With ωB97M-V/SMD//B3LYP-D4 with no outer waters, we obtain for the aqueous conversion of [WO(C3H4O3)(OH)2(H2O)] (distorted octahedral, singlet, ligand bound by 1 alcohol O and 1 carboxyl O) to [WO(C3H4O3)(OH)2] (square pyramidal, singlet, ligand bound by 1 alcohol O and 1 carboxyl O) (balanced by liquid water; ligand, in any protonation state: L-lactate) (remark: not checked against measurements) a standard-state Gibbs free energy change (25 °C) of 13.9 kJ mol⁻¹.
With PBE0-D3(BJ)/SMD//B3LYP-D4 with no outer waters, we obtain for the aqueous conversion of [Ga(C2H2O2S)(H2O)4]⁺ (octahedral, singlet, ligand bound by 1 carboxyl O and 1 thiol S) to [Ga(C2H3O2S)(OH)(H2O)2]⁺ (trigonal bipyramidal, singlet, ligand bound by 1 carboxyl O and 1 thiol S, protonated at carboxyl O) (balanced by liquid water; ligand, in any protonation state: thioglycolate) (remark: not checked against measurements) a standard-state Gibbs free energy change (25 °C) of 5.7 kJ mol⁻¹.
With PBE0-D3(BJ)/SMD//B3LYP-D4 with no outer waters, we obtain for the aqueous conversion of [Zn(C2O4)2(H2O)]²⁻ (trigonal bipyramidal, singlet, ligand bound by 4 carboxyl O) to [Zn(C2O4)2(H2O)2]²⁻ (octahedral, singlet, ligand bound by 4 carboxyl O) (balanced by liquid water; ligand, in any protonation state: oxalate) (remark: not checked against measurements) a standard-state Gibbs free energy change (25 °C) of 9.8 kJ mol⁻¹.
With LC-ωPBE-D3(BJ)/SMD//B3LYP-D4 with no outer waters, we obtain for the aqueous conversion of [WO(O2)3]²⁻ (roughly pentagonal bipyramidal, singlet, ligand bound by 6 O) to [WO(HO2)(O2)2(OH)]²⁻ (pentagonal bipyramidal, singlet, ligand bound by 5 O, protonated at O) (balanced by liquid water; ligand, in any protonation state: peroxide) (remark: not checked against measurements) a standard-state Gibbs free energy change (25 °C) of 15.8 kJ mol⁻¹.
With ωB97M-V/SMD//B3LYP-D4 with no outer waters, we obtain for the aqueous conversion of [Cu(NO3)2(H2O)4] (octahedral, doublet, ligand bound by 2 O) to [Cu(NO3)2(H2O)2] (square planar, doublet, ligand bound by 2 O) (balanced by liquid water; ligand, in any protonation state: nitrate) (remark: not checked against measurements) a standard-state Gibbs free energy change (25 °C) of -0.6 kJ mol⁻¹.
With r2SCAN-D4/SMD//B3LYP-D4 with no outer waters, we obtain for the aqueous conversion of [BiF2(H2O)5]⁺ (distorted pentagonal bipyramidal, singlet) to [BiF2(H2O)3]⁺ (square pyramidal, singlet) (stoichiometry completed with H₂O(l)) (remark: not checked against measurements) a standard-state Gibbs free energy change (25 °C) of 0.9 kJ mol⁻¹.
Calculations on the aqueous conversion of [FeF3(H2O)3] (octahedral, sextet) to [FeF3(H2O)2] (trigonal bipyramidal, sextet) (balanced by liquid water) with PBE0-D3(BJ)/SMD//B3LYP-D4 with no outer waters (remark: not checked against measurements) yield a standard-state Gibbs free energy change (25 °C) of 3.5 kJ mol⁻¹.
With PBE0-D3(BJ)/SMD//B3LYP-D4 with no outer waters, we obtain for the aqueous conversion of [Ge(C3H2O4)(OH)3(H2O)]⁻ (distorted octahedral, singlet, ligand bound by 2 carboxyl O) to [Ge(C3H2O4)(OH)3]⁻ (trigonal bipyramidal, singlet, ligand bound by 2 carboxyl O) (balanced by liquid water; ligand, in any protonation state: malonate) (remark: not checked against measurements) a standard-state Gibbs free energy change (25 °C) of -19.9 kJ mol⁻¹.
With ωB97M-V/SMD//B3LYP-D4 with no outer waters, we obtain for the aqueous conversion of [SbCl3(H2O)] (seesaw, singlet) to [SbCl3(H2O)2] (square pyramidal, singlet) (stoichiometry completed with H₂O(l)) (remark: not checked against measurements) a standard-state Gibbs free energy change (25 °C) of 8.5 kJ mol⁻¹.
Calculations on the aqueous conversion of [WO3(H3SiO4)]⁻ (tetrahedral, singlet, ligand bound by 1 O, protonated at O ×3) to [WO2(H3SiO4)(OH)2]⁻ (square pyramidal, singlet, ligand bound by 1 O, protonated at O ×3) (balanced by liquid water; ligand, in any protonation state: silicate) with LC-ωPBE-D3(BJ)/SMD//B3LYP-D4 with no outer waters (remark: not checked against measurements) yield a standard-state Gibbs free energy change (25 °C) of 11.1 kJ mol⁻¹.
With ωB97M-V/SMD//B3LYP-D4 with no outer waters, we obtain for the aqueous conversion of [Mn(OH)3(H2O)]⁻ (distorted tetrahedral, sextet) to [Mn(OH)3]⁻ (trigonal planar, sextet) (stoichiometry completed with H₂O(l)) (remark: not checked against measurements) a standard-state Gibbs free energy change (25 °C) of 13.3 kJ mol⁻¹.
With r2SCAN-D4/SMD//B3LYP-D4 with no outer waters, we obtain for the aqueous conversion of [WO2(C3H3O4)(OH)(H2O)] (distorted octahedral, singlet, ligand bound by 2 carboxyl O, protonated at carboxyl O) to [WO(C3H3O4)(OH)3(H2O)] (octahedral, singlet, ligand bound by 1 carboxyl O, protonated at carboxyl O) (balanced by liquid water; ligand, in any protonation state: malonate) (remark: not checked against measurements) a standard-state Gibbs free energy change (25 °C) of 2.7 kJ mol⁻¹.
Calculations on the aqueous conversion of [InCl(OH)(H2O)4]⁺ (octahedral, singlet) to [InCl(OH)(H2O)3]⁺ (trigonal bipyramidal, singlet) (balanced by liquid water) with LC-ωPBE-D3(BJ)/SMD//B3LYP-D4 with no outer waters (remark: not checked against measurements) yield a standard-state Gibbs free energy change (25 °C) of 5.8 kJ mol⁻¹.
With LC-ωPBE-D3(BJ)/SMD//B3LYP-D4 with no outer waters, we obtain for the aqueous conversion of [MnF(OH)(H2O)4]⁺ (octahedral, quintet) to [MnF(OH)(H2O)3]⁺ (square pyramidal, quintet) (balanced by liquid water) (remark: not checked against measurements) a standard-state Gibbs free energy change (25 °C) of 16.8 kJ mol⁻¹.
With ωB97M-V/SMD//B3LYP-D4 with no outer waters, we obtain for the aqueous conversion of [WO2(HPO4)(H2PO4)(OH)(H2O)]²⁻ (distorted octahedral, singlet, ligand bound by 2 phosphoryl O, protonated at phosphoryl O ×3) to [WO2(HPO4)2]²⁻ (octahedral, singlet, ligand bound by 4 phosphoryl O, protonated at phosphoryl O ×2) (balanced by liquid water; ligand, in any protonation state: phosphate) (remark: not checked against measurements) a standard-state Gibbs free energy change (25 °C) of 0.7 kJ mol⁻¹.
Calculations on the aqueous conversion of [WO2F(OH)2(H2O)]⁻ (distorted octahedral, singlet) to [WO3F]⁻ (tetrahedral, singlet) (stoichiometry completed with H₂O(l)) with LC-ωPBE-D3(BJ)/SMD//B3LYP-D4 with no outer waters (remark: not checked against measurements) yield a standard-state Gibbs free energy change (25 °C) of 1.6 kJ mol⁻¹.